Mg0.25Zn0.75Se (P63mc), random alloy; DFT-HSE06; computed Eg (with SOC) 2.63 eV; computed bowing constant of the band gap 0.33 eV
MgxZn1−xSiN2 (x = 0.375) (Pna21), chemically disordered alloy; DFT-HSE06; computed Eg (with SOC) 5.04 eV; computed minimum direct energy gap 5.48 eV; computed bowing constant of the band gap 0.31 eV
CdxZn1−xSe (x = 0.743) (F-43m), chemically disordered alloy; DFT-HSE06; computed Eg (with SOC) 1.58 eV; computed bowing constant of the band gap 0.38 eV
Cd0.5Zn0.5S (P63mc), random alloy; DFT-HSE06; computed Eg (with SOC) 2.68 eV; computed bowing constant of the band gap 0.68 eV
ZrCoIrIn (F-43m); DFT-r2SCAN; computed Eg (with SOC) 0.00 eV
InVxP1−xO4 (x = 0.25) (Cmcm), chemically disordered alloy; DFT-HSE06; computed Eg (with SOC) 4.58 eV; computed minimum direct energy gap 4.93 eV; computed bowing constant of the band gap 0.15 eV
CdxZn1−xSe (x = 0.75) (P63mc), chemically disordered alloy; DFT-HSE06; computed Eg (with SOC) 1.62 eV; computed bowing constant of the band gap 0.40 eV
MgTi0.125Ge0.875O3 (R-3), random alloy; DFT-HSE06; computed Eg (with SOC) 5.54 eV